r2SCAN with semicore states gives an In atom (bonded to 5 O at 2.03 to 2.26 Å) in amorphous In-Ga-Zn oxide (In:Ga:Zn = 1:4:1) (defect-free, quenched sample 1) (remark: such values missed their lab check, which had only other elements; a learned potential made the glass; the sign means little, as η is near 1) a C_Q (e²qQ/h) of ¹¹⁵In of 254 MHz.

rev-vdW-DF2 gives CH3C(O)CHCHCHCH adsorbed on the Ru(0001) surface a shortest adsorbate-to-substrate C–Ru bond distance of 2.06 Å, a shortest adsorbate-to-substrate H–Ru bond distance of 1.96 Å, a shortest adsorbate-to-substrate O–Ru bond distance of 2.08 Å, a maximum C-C bond length within the adsorbate of 1.50 Å, a C–H bond length in the adsorbate of 1.15 Å and a C–O bond length in the adsorbate of 1.31 Å.